First-principles data

InGa3Al2P6 (space group Pmm2), S substituting for P (site 6 of 6), 8.33% S by DFT (PBEsol) → theoretical largest energy gap near the Fermi level 1.185 eV, theoretical energy gap between occupied and unoccupied states 0.000 eV
rhombohedral Zn7SeTe6 (space group R3m) by PBE0 → theoretical largest energy gap near the Fermi level 2.334 eV, theoretical energy gap between occupied and unoccupied states 2.334 eV
trigonal Pb3HfZr2O9 (space group P3m1), Sn_Pb defect (site 3 of 3), on 1 of 9 sublattice sites by HSE06 hybrid DFT → theoretical largest energy gap near the Fermi level 3.767 eV, theoretical energy gap between occupied and unoccupied states 3.767 eV
orthorhombic Ba2VN3 (space group Cmce), Ge_N defect (site 2 of 3), on 1 of 12 sublattice sites by RS-DDH → theoretical largest energy gap near the Fermi level 0.663 eV, theoretical energy gap between occupied and unoccupied states 0.000 eV, total magnetization of the cell 1 μB, maximum local spin moment 0.285 μB
In6AlAs5Sb2 (space group P1), neutral Cu interstitial, 28-atom cell by HSE06 hybrid DFT → theoretical largest energy gap near the Fermi level 0.269 eV, theoretical energy gap between occupied and unoccupied states 0.000 eV
SnGe3O8 (space group P2/m) by HSE06 hybrid DFT → theoretical largest energy gap near the Fermi level 3.370 eV, theoretical energy gap between occupied and unoccupied states 3.370 eV
tetragonal Rb2KInF6 (space group I4/m), Pb_In defect, on 1 of 4 sublattice sites by HSE06 hybrid DFT → theoretical largest energy gap near the Fermi level 3.276 eV, theoretical energy gap between occupied and unoccupied states 1.468 eV, total magnetization of the cell 1 μB, maximum local spin moment 0.253 μB
orthorhombic ZnGePAs (space group I2_12_12_1), Sn_Ge defect, on 1 of 8 sublattice sites by HSE06 hybrid DFT → theoretical largest energy gap near the Fermi level 1.587 eV, theoretical energy gap between occupied and unoccupied states 1.587 eV
monoclinic Ga7P5Sb2 (space group Cm) by HSE06 hybrid DFT → theoretical largest energy gap near the Fermi level 0.533 eV, theoretical energy gap between occupied and unoccupied states 0.533 eV
Cs2US4 (space group I4/mmm), Ta substituting for U, 1 in 5 by M05 (remark: doubtful: the k-mesh, or the interpolation on it, may be too coarse) → theoretical largest energy gap near the Fermi level 1.411 eV
tetragonal tin(IV) sulfide (space group I4_1/amd), Be_Sn defect, on 1 of 8 sublattice sites by HSE06 hybrid DFT → theoretical largest energy gap near the Fermi level 1.047 eV, theoretical energy gap between occupied and unoccupied states 0.000 eV; vs lab value: undoped SnS2 (hexagonal, P-3m1): band gap = 2.22 eV (300 K)
Ca2RuAgO6 (space group R3) by HSE06 hybrid DFT → theoretical largest energy gap near the Fermi level 1.139 eV, theoretical energy gap between occupied and unoccupied states 1.139 eV, maximum local spin moment 1.538 μB
triclinic MnVP2O8F2 (space group P-1), neutral Vac_O defect (site 1 of 4), supercell size: 28 atoms by CAM-B3LYP → theoretical largest energy gap near the Fermi level 6.547 eV, theoretical energy gap between occupied and unoccupied states 6.547 eV, total magnetization of the cell 10 μB, maximum local spin moment 3.435 μB
tetragonal In7P5As2 (space group I-4m2), Zn_In defect (site 2 of 4), on 1 of 14 sublattice sites by HSE06 hybrid DFT (remark: doubtful) → theoretical largest energy gap near the Fermi level 0.883 eV
CuHfNS (space group R-3m), I substituting for S, 1 in 8 by DFT-LDA → theoretical largest energy gap near the Fermi level 0.467 eV, theoretical energy gap between occupied and unoccupied states 0.000 eV
cubic K4Ta3BiO12 (space group Im-3m), neutral O_i defect, supercell size: 40 atoms by HLE17 → theoretical largest energy gap near the Fermi level 0.761 eV, theoretical energy gap between occupied and unoccupied states 0.761 eV